Computed values

PBEsol predicts that the band of the twist of SiH2 bonded to two Si (mixed with the rock of SiH3 bonded to Si; one mode per cell) at the reacting site after the step Si2H6(g) → Si2H5* + H* (at two bonded surface atoms (bare Si and bare Si)) on (110)-oriented silicon with hydrogen surface termination outside the reaction site (1.3 nm² cell) (remark: not checked against measurements; the product may have lower forms) has an IR intensity per cell with the field normal to the surface of 5.2 km/mol.